| compound | symmetry | method | me* [mₑ] |
|---|---|---|---|
| monoclinic C7H6F2 | No. 14 | r2SCAN+rVV10 | 2.70 |